Calculated properties

We ran r²SCAN on the (010) surface of Bi4MgO8 [P-1] (ending in half a plane of Bi over O) and found that its calculated electronic band gap of the surface is 0.69 eV.

When Li vacancy in Li2W2O7 [P-1] (site 2i at 0.31 0.24 0.4) is calculated with r2SCAN with HSE06 band edges, the full width at half maximum of the emission band at 300 K for electron capture at charge 0 is 0.71 eV.

We ran r²SCAN on C15 uranium dialuminide and found that its magnetic moment per atom is 0.0 μB/atom.

When GdCuO$_2$(10-12) surface [P6$_3$/mmc] (top layer a half layer of O, then a half layer of O and CuO, from the bulk band edges) is calculated with r²SCAN, the electron affinity χ is 2.0 eV.